First-principles data

second transition state for cleavage of the Si–Ge bond in the SiGe cluster model Si(GeH₃)(OH)₂-GeH₃ by HF₂⁻ in water, 4 further explicit waters, etchant at 1 mol/L, associative path; at this point: Si-Ge breaks
functional: ωB97M-V/SMD//B3LYP-D4
Si-Ge Wiberg bond order (bond to the leaving group): 0.35
intrinsic atomic orbital charge on the central Si: 1.48 e
intrinsic atomic orbital charge on the leaving Ge: -0.28 e

second transition state (TS2) of Si–Ge bond oxidation by the HO₂⁻ anion in water, SiH₂(GeH₃)–GeH₃ SiGe model cluster, 1 further explicit water, etchant at 1 mol/L, multistep oxidation; at this point: Ge-O forms, Si-Ge breaks and O-O breaks
functional: ωB97M-V/SMD//B3LYP-D4
Si-Ge Wiberg bond order (bond to the leaving group): 0.57
intrinsic atomic orbital charge on the central Si: 0.66 e
intrinsic atomic orbital charge on the leaving Ge: 0.06 e

first transition state (TS1) along the pathway by which HF breaks the Si–Ge bond of SiF₃-Ge(GeH₃)₃ (a cluster representing SiGe) in water, 3 further explicit waters, etchant at 1 mol/L, associative path; at this point: Si-F forms and H transfer
functional: ωB97M-V/SMD//B3LYP-D4
Si-Ge Wiberg bond order (bond to the leaving group): 0.92
intrinsic atomic orbital charge on the central Si: 1.69 e
intrinsic atomic orbital charge on the leaving Ge: -0.20 e
Si-F Wiberg bond order (forming bond): 0.15

first intermediate in the aqueous cleavage of the Si-Ge bond of Si(GeH3)3-GeH3 (a cluster model of SiGe) by F⁻ with NH4⁺, 3 further explicit waters, etchant at 1 mol/L, its parts already together, associative path; at this point: adduct
functional: ωB97M-V/SMD//B3LYP-D4
Si-Ge Wiberg bond order (bond to the leaving group): 0.95
intrinsic atomic orbital charge on the central Si: 0.38 e
intrinsic atomic orbital charge on the leaving Ge: 0.21 e
Si-F Wiberg bond order (new bond): 0.29